| compound | space group | case | method | remark | result |
|---|---|---|---|---|---|
| Ca3BN3 | P4/mmm | N vacancy, site 1c at 0.5 0.5 0 | r2SCAN with HSE06 band edges | further charges may be stable | emission width at 300 K (hole capture at charge +1) 0.40 eV |
| palmierite-type Ba3V2O8 | - | H interstitial defect (H_{i}) | r2SCAN with HSE06 band edges | further charges may be stable | emission width at 300 K (hole capture at charge 0) 0.73 eV |
| ZnSe | - | Zr incorporated on the Zn sublattice (Zr_{Zn}) | r2SCAN with HSE06 band edges | further charges may be stable | emission width at 300 K (hole capture at charge +1) 0.31 eV |
| orthorhombic Nb2O2(SO4)3 | Pna21, No. 33 | N incorporated on the O sublattice (N_{O}), site 4a: 0.21 0.47 0.04 | r2SCAN with HSE06 band edges | further charges may be stable | emission width at 300 K (electron capture at charge 0) 0.80 eV |
| wurtz-kesterite Ag2CdSnS4 | - | N incorporated on the S sublattice (N_{S}), site 2a: 0.86 0.18 0.5 | r2SCAN+rVV10 with HSE06 band edges | - | emission width at 300 K (hole capture at charge -1) 0.26 eV |
| triclinic Y4Zr3O12 | P-1, No. 2 | Y-on-Zr antisite (Y_{Zr}), 2i position, fractional coordinates 0.15, 0.6, 0.33 | r2SCAN with HSE06 band edges | - | emission width at 300 K (electron capture at charge 0) 0.70 eV |
| cubic BaF2 | Fm-3m | interstitial H | r2SCAN with HSE06 band edges | - | emission width at 300 K (hole capture at charge -1) 0.71 eV |
| rhombohedral Y6SeO12 | R-3, No. 148 | Mg incorporated on the Y sublattice (Mg_{Y}) | r2SCAN with HSE06 band edges | further charges may be stable | emission width at 300 K (electron capture at charge 0) 0.72 eV |
| theta-Al2O3 | - | Ti incorporated on the Al sublattice (Ti_{Al}), 4i position, fractional coordinates 0.34, 0, 0.18 | r2SCAN with HSE06 band edges | - | emission width at 300 K (hole capture at charge 0) 0.76 eV |
| monoclinic Ba2TiS4 | P21/m, No. 11 | F incorporated on the S sublattice (F_{S}), Wyckoff 4f, x = -0.01, y = 0.01, z = 0.72 | r2SCAN+rVV10 with HSE06 band edges | further charges may be stable | emission width at 300 K (hole capture at charge 0) 0.46 eV |
| rhombohedral GaAlF6 | R-3, No. 148 | Pm incorporated on the Ga sublattice (Pm_{Ga}) | r2SCAN with HSE06 band edges | - | emission width at 300 K (electron capture at charge +1) 1.01 eV |
| monoclinic Rb2YScTe4 | P2/m, No. 10 | Mn incorporated on the Sc sublattice (Mn_{Sc}) | r2SCAN+rVV10 with HSE06 band edges | - | emission width at 300 K (electron capture at charge 0) 0.31 eV |
| rhombohedral BaSb2B2O7 | R32, No. 155 | Be incorporated on the B sublattice (Be_{B}) | r2SCAN with HSE06 band edges | further charges may be stable | emission width at 300 K (electron capture at charge 0) 0.70 eV |
| trigonal SrMg2N2 | P-3m1, No. 164 | N-site vacancy (V_{N}) | r2SCAN with HSE06 band edges | further charges may be stable | emission width at 300 K (electron capture at charge +2) 0.47 eV |
| GaAs | - | As-on-Ga antisite (As_{Ga}) | DD-RSH-CAM | - | emission width at 300 K (hole capture at charge 0) 0.24 eV |
| hexagonal Mg3BN3 | P63/mmc, No. 194 | N-site vacancy (V_{N}), Wyckoff 2c, x = 1/3, y = 2/3, z = 0.25 | r2SCAN with HSE06 band edges | further charges may be stable | emission width at 300 K (electron capture at charge +2) 0.57 eV |